Calculated properties

Formula	Space group	System	Functional	Remark	Result
ScVIr6	P4/mmm	+2.25% shear strain between [100] and [001]	PBEsol	-	density of states within about 0.2 eV of the Fermi level 0.756 states/eV per atom; energy relative to the unstrained cell 5.430 meV/atom; shear stress 5.428 GPa
Co4PtCu	P-6	-	HSE06	-	density of states within about 0.2 eV of the Fermi level 0.372 states/eV per atom; spin polarisation near the Fermi level -34.12 %; largest spin moment on one atom 2.180 μB
Y2CoWO6	R-3	no spin	PBEsol	-	density of states within about 0.2 eV of the Fermi level 0.777 states/eV per atom; energy relative to the ferromagnetic start 578.7 meV per Co atom
Co2SiGe	Cm	-	vdW-DF3-opt2	-	density of states within about 0.2 eV of the Fermi level 0.544 states/eV per atom
SrInN	P4/nmm	-	r²SCAN+rVV10	-	density of states within about 0.2 eV of the Fermi level 0.163 states/eV per atom
CrB-type MnB	-	+2% biaxial strain in the (001) plane	HSE06	-	density of states within about 0.2 eV of the Fermi level 0.260 states/eV per atom; spin polarisation near the Fermi level -10.96 %; largest spin moment on one atom 2.750 μB
Hf2Ta3Bi4	Cm	-	PBEsol	-	density of states within about 0.2 eV of the Fermi level 0.609 states/eV per atom
Pd5Au	P4/mmm	-	r2SCAN	-	density of states within about 0.2 eV of the Fermi level 1.705 states/eV per atom
CuInSn6	R-3	-2.4% uniaxial strain along [1-100]	r2SCAN	doubtful	density of states within about 0.2 eV of the Fermi level 0.377 states/eV per atom; energy relative to the unstrained cell -11.75 meV/atom
NaZnSb	P4/nmm	+3% biaxial strain in the (001) plane	LDA	-	density of states within about 0.2 eV of the Fermi level 0.183 states/eV per atom; energy relative to the unstrained cell 9.565 meV/atom; mean in-plane stress, positive in tension 1.883 GPa
In2BiTe	P4/mmm	-	r²SCAN+SOC	-	density of states within about 0.2 eV of the Fermi level 0.405 states/eV per atom; mean Fermi velocity 8.221 10⁵ m/s
Zr3Te2	I4/mmm	-3% biaxial strain in the (001) plane	r²SCAN+D3(BJ)	-	density of states within about 0.2 eV of the Fermi level 0.460 states/eV per atom; energy relative to the unstrained cell 31.41 meV/atom; mean in-plane stress, positive in tension -6.780 GPa
RhCoHgAl	F-43m	on the lattice of RhCoZnAl	r2SCAN	-	density of states within about 0.2 eV of the Fermi level 0.403 states/eV per atom; mean Fermi velocity 5.367 10⁵ m/s; spin polarisation near the Fermi level -40.58 %; shear modulus (Hill average) 72.11 GPa; Young's modulus (Hill average) 201.9 GPa; elastic constant C11 385.4 GPa
Ti2BN	Cmcm	-1.5% uniaxial strain along [010]	r2SCAN	-	density of states within about 0.2 eV of the Fermi level 0.355 states/eV per atom; energy relative to the unstrained cell 2.636 meV/atom; uniaxial stress, positive in tension -5.587 GPa
MnNiGa4	P4/mmm	on the lattice of MnNiSi4	WC	-	density of states within about 0.2 eV of the Fermi level 0.401 states/eV per atom; spin polarisation near the Fermi level -14.17 %; largest spin moment on one atom 1.959 μB
Ta4VPd	Amm2	+3% uniaxial strain along [100], other dimensions held	r2SCAN	-	density of states within about 0.2 eV of the Fermi level 0.909 states/eV per atom; uniaxial stress, positive in tension 7.848 GPa
Mn4GaC2As	P-6m2	no spin	r2SCAN	-	density of states within about 0.2 eV of the Fermi level 0.980 states/eV per atom; energy relative to the ferromagnetic start 596.2 meV per Mn atom
IrCu7	P-6m2	-	r²SCAN+rVV10	-	density of states within about 0.2 eV of the Fermi level 0.409 states/eV per atom
ReRuIr4	P2/m	-	TASK	-	density of states within about 0.2 eV of the Fermi level 0.707 states/eV per atom
IrNiCuAl	P4mm	-	r²SCAN+rVV10	-	density of states within about 0.2 eV of the Fermi level 0.636 states/eV per atom; mean Fermi velocity 3.321 10⁵ m/s
SiC	P21/m	at 2.5 GPa	GFN1-xTB (tight binding)	-	density of states within about 0.2 eV of the Fermi level 0.185 states/eV per atom
VPtS4	P2/m	on the lattice of NbPtS4	r2SCAN	-	density of states within about 0.2 eV of the Fermi level 0.391 states/eV per atom; spin polarisation near the Fermi level 75.55 %; largest spin moment on one atom 1.285 μB
Y2Ni3ZnGe4	P-4m2	at 16 GPa	r²SCAN+rVV10	-	density of states within about 0.2 eV of the Fermi level 0.296 states/eV per atom
Pb2RuTaO6	P4/mmm	-2% biaxial strain in the (110) plane	PBEsol	-	density of states within about 0.2 eV of the Fermi level 0.330 states/eV per atom; spin polarisation near the Fermi level -32.53 %; largest spin moment on one atom 0.514 μB; energy relative to the unstrained cell 10.04 meV/atom; mean in-plane stress, positive in tension -6.245 GPa
AlAuB4	P6/mmm	at 3 GPa	HSE12s	-	density of states within about 0.2 eV of the Fermi level 0.098 states/eV per atom
CaIn	Pm-3m	on the lattice of CaLi	LDA	-	density of states within about 0.2 eV of the Fermi level 0.510 states/eV per atom; mean Fermi velocity 8.566 10⁵ m/s; shear modulus (Hill average) 17.36 GPa; Young's modulus (Hill average) 42.79 GPa; elastic constant C11 36.53 GPa; elastic constant C12 21.68 GPa
LiNbPt2	P4/mmm	-	WC	-	density of states within about 0.2 eV of the Fermi level 0.607 states/eV per atom
Mg5Zr4	I4/mmm	-	HSE06	-	density of states within about 0.2 eV of the Fermi level 0.458 states/eV per atom; shear modulus (Hill average) 36.85 GPa; Young's modulus (Hill average) 92.03 GPa; elastic constant C11 116.7 GPa; elastic constant C12 9.70 GPa; elastic constant C13 53.93 GPa
W3Pd2	I4/mmm	on the lattice of Nb3Pd2	HSE03	doubtful: the k-mesh, or the interpolation on it, may be too coarse	density of states within about 0.2 eV of the Fermi level 0.638 states/eV per atom
MnAlB	Cmmm	-	PBEsol	-	density of states within about 0.2 eV of the Fermi level 0.496 states/eV per atom; shear modulus (Hill average) 65.90 GPa; Young's modulus (Hill average) 175.9 GPa; Poisson's ratio (Hill average) 0.335; longitudinal speed of sound in a polycrystal 7.467 km/s; transverse speed of sound in a polycrystal 3.724 km/s
Ir5GaAl4	P4/mmm	+3% shear strain between [110] and [001]	r2SCAN	-	density of states within about 0.2 eV of the Fermi level 0.272 states/eV per atom; energy relative to the unstrained cell 4.906 meV/atom; shear stress 3.879 GPa
Zr2CoZn	P4/mmm	-	HSE06	not the ground state; doubtful	density of states within about 0.2 eV of the Fermi level 0.538 states/eV per atom; mean Fermi velocity 3.848 10⁵ m/s; elastic constant C11 195.3 GPa; elastic constant C12 116.2 GPa; elastic constant C13 100.9 GPa; elastic constant C33 176.3 GPa